Calculated properties

Within DFT-PBEsol, HfTiB2 (Pmn21) is found to have a formation energy per atom of -0.80 eV per atom.

body-centered tetragonal tin (101) (I4/mmm, #139) (11.0 Å slab) was studied in rSCAN, where its E_vac − E_F equals 4.23 eV. When Sn (I41/amd) is measured, the work function is 4.4 eV (clean surface in vacuum).

AlGa2F9 (P-3m1, #164) was studied in SevenNet-0 (machine-learned potential) (remark: doubtful: the cell and its end members may not have kept one structure), where its ΔE_mix vs. Pm-3m AlF3 and Pm-3m GaF3 equals 4.058 meV per atom.

titanium diarsenide (010) (Pnnm, #58) (16.4 Å slab) was studied in PET-MAD-S 1.6 (machine-learned potential), where its surface energy per unit area equals 0.92 J/m^2.